HSE06-D3(BJ)//r2SCAN+rVV10 gives the reaction GaCl3(g) → GaCl2* + Cl* (dissociative adsorption) at the two atoms of one dimer (bare Si and bare Si) on Si(001)-(2×1):Cl surface, apart from the reacting sites (in-plane supercell area 2.36 nm²) (remark: r2SCAN+rVV10 missed its lab check on barriers; the saddle may be that of another motion) a ΔE‡ (from the adsorbed state) of 0.47 eV, a TS energy vs. separated reactants of -0.75 eV and a reverse barrier of 1.82 eV.
harmonic transition-state theory on optB88-vdW//rev-vdW-DF2 predicts that the formation of MoO* and H2O* from MoO(OH)* and H* on the (001) facet of β-Mo2N terminated by both molybdenum and nitrogen (remark: the same calculation in rev-vdW-DF2 missed its lab check on barriers; the program warned about an electronic state; the saddle is only one stage's, and another may be higher; DFT didn't follow the whole path) has a log10 of the forward rate constant in s⁻¹ at 200 °C, per site at unit coverages of -11.5, a log10 of the forward rate constant in s⁻¹ at 300 °C, per site at unit coverages of -7.2, a log10 of the forward rate constant in s⁻¹ at 400 °C, per site at unit coverages of -4.2 and a log10 of the reverse rate constant in s⁻¹ at 300 °C, per site at unit coverages of 10.4.
r2SCAN on r2SCAN+rVV10 geometries gives the adsorbed product of the step Si-H* + Hf(NMe2)4 → Si-Hf(NMe2)3* + HNMe2 on H-terminated Si0.5Ge0.5(100)-(2×1) (one H per dimer atom) (adsorbate coverage of 0.82 per nm²) (remark: one random arrangement of the alloy; the product may have lower forms) a ΔE_vac relative to the adsorbate-free surface of -0.85 eV.
optB88-vdW//rev-vdW-DF2 predicts that the reaction Ta(CH3)3Cl2(g) + 5 AlI3(g) → Ta(s) + 3 Al(CH3)I2(g) + 2 AlClI2(g) + 5/2 I2(g) (remark: this method missed its lab check, putting depositions too far uphill) has an electronic reaction energy ΔEr of 3.40 eV, a free energy change of the reaction at 200 °C, 1 bar of each gas of 2.25 eV, a free energy change of the reaction at 300 °C, 1 bar of each gas of 2.02 eV and a free energy change of the reaction at 400 °C, 1 bar of each gas of 1.79 eV.